Computed values

compound; case; theory; remark; result
an isolated pair of neutral Mg and W atoms; lowest electronic state found, classical scattering by the repulsive part of the potential, by centre-of-mass energy; scalar-relativistic MP2; "not checked against measurements; less sure, as one determinant describes the pair poorly"; "momentum-transfer cross section (at 300 eV) 2.25 Å²; momentum-transfer cross section (at 1000 eV) 1.14 Å²; momentum-transfer cross section (at 3000 eV) 0.578 Å²"
Te–Te pair (neutral atoms, isolated); CM-frame energies, classical scattering off the repulsive wall of the lowest electronic state found; scalar-relativistic MP2; not checked against measurements; "momentum-transfer cross section (at 100 eV) 5.92 Å²; momentum-transfer cross section (at 300 eV) 3.79 Å²"